Simulation summary

- quartz (silica) (space group #154), defect pair of a H interstitial defect and a P atom occupying a Si lattice site, charge 0, C1 symmetry, local vibrational mode: the 3rd highest of 6, a bend or wag of H across its bond to P: PBEsol at r2SCAN's lattice (remark: may lie within the host's longitudinal optical band) harm. freq. 1182 1/cm
- H/Si(100)-(2×1) at 1 ML coverage (one H on each dimerized Si), band of the bend of SiH bonded to three Si (6 modes per cell) at the reacting site before the step Si-H* + Hf(NEtMe)4 → Si-Hf(NEtMe)3* + HNEtMe, 1.2 nm² cell: r2SCAN+rVV10 intensity-weighted ⟨ν̃_harm⟩ 618 1/cm, harmonic wavenumber ν̃ of the deuterated analogue (D instead of H) 458 1/cm
- monoclinic hafnium oxide (space group #14), defect pair of a N atom occupying an O lattice site and a N atom occupying an O lattice site, charge +4, at a 3-fold site of O, C1 symmetry, local vibrational mode: the only one, mainly a stretch of N-N: PBEsol at r2SCAN's lattice (remark: its lab check passed, but had no case like this) harm. freq. 2141 1/cm
- β-Si₃N₄(0001) with 6.0 NH₂/nm² and 6.0 NH/nm², band of the antisymmetric N-H stretch of weakly hydrogen-bonded NH2 bonded to Si (2 modes per cell) at the reacting site after the step N-H* + Si(nPr)Cl3 → N-Si(nPr)Cl2* + HCl, 1.5 nm² cell: r2SCAN+rVV10 (remark: such values missed their lab check in r2SCAN+rVV10; the product may have lower forms) intensity-weighted ⟨ν̃_harm⟩ 3603 1/cm, harmonic wavenumber ν̃ of the deuterated analogue (D instead of H) 2656 1/cm
- 4H-silicon carbide, defect pair of an O interstitial defect and a Ga atom occupying a Si lattice site, 4H polytype, charge +1, Cs symmetry, local vibrational mode: the highest of 3, mainly a stretch of C-O: RPBE at r2SCAN's lattice harm. freq. 1306 1/cm
- wurtzite beryllium oxide (space group #186), defect pair of a H interstitial defect and a B atom occupying a Be lattice site, charge -2, C1 symmetry, local vibrational mode: the highest of 3, mainly a stretch of B-H: DFT (r2SCAN) harm. freq. 3018 1/cm, wavenumber ν̃ in the harmonic approximation for ²H on the defect's H site 2217 1/cm, harmonic LVM frequency for ¹⁰B instead of ¹¹B at the defect B site 3029 1/cm
- amorphous Al₂O₃ surface with 7.2 OH groups per nm², band of the Si-O stretch of O bonded to Al and Si (mixed with the Al-O stretch of O bonded to Al and Si; one mode per cell) at the reacting site after the step O-H* + SiMe3(NMe2) → O-SiMe3* + HNMe2, 1.1 nm² cell: DFT (PBEsol) (remark: such values missed their lab check in r2SCAN+rVV10; one small patch, and a learned potential made the glass; the product may have lower forms) harm. freq. 1072 1/cm